Computed values

orthorhombic ordered GaSe₀.₅S₀.₅ in No. 31 | DFT-PBE | electron band mass 0.33 m_e
tetragonal Bi2 O2 S1 in No. 139 | DFT-PBEsol | electron band mass 0.18 m_e